{"compound": "hydroxyl-covered wurtzite-type ZnO(0001) bearing 5.6 bridge-bonded OH groups per square nanometer", "system": "surface Zn atom (bonded to 3 O, and to Cl of the adsorbate; 1.4 Å below the adsorbate-free surface's top heavy atom; Zn-O 1.92 to 1.96 Å, Zn-adsorbate Cl 2.41 Å) beside intact adsorbed HfCl4, coverage 0.92 per nm²", "method": "HSE06 ΔSCF on r2SCAN+rVV10 geometries", "remark": "its lab check passed, but had no case like this; the slab has an unscreened polarization field; the slab's own field lowers the top's lines by roughly 0.2 eV against the substrate's; its calibration, in a metal, may not carry over; a bond of the surface opens", "E_B(Zn 2p3/2) (adsorbate-free surface E_vac = 0, calibrated to one experimental line) [eV]": 1024.54}